Calculated properties

r2SCAN+U+rVV10 gives Pb2NiF6 (space group P42/ncm) a mean atomic volume of 14 Å³ per atom.

DFT-PBEsol predicts that Pd3Bi2S2 (space group I213) has a magnetic moment per atom of 0.0 μ_B/atom.

r2SCAN+rVV10 gives the (01-15) face of indium telluride In3Te2 (space group R-3m) a work function φ of 4.3 eV.

r2SCAN+rVV10 gives BiSb2Te4 (space group R-3m) an enthalpy of formation of -0.1 eV atom⁻¹.